Simulation summary

With DFT (PBEsol), we obtain for KAgAlF₆ (space group C2, No. 5) a formation energy per atom of -2.56 eV atom⁻¹.

Calculations on Ga₃AlAs₄ (space group Pm, No. 6) with DFT (PBEsol) yield a formation energy per atom of -0.33 eV atom⁻¹.